Calculated properties

Zr3Sc5 in Amm2
functional: r²SCAN
volume: 24.1 Å³/atom

Ga2Tl2Se3S in Aea2
functional: r²SCAN
volume: 26.7 Å³/atom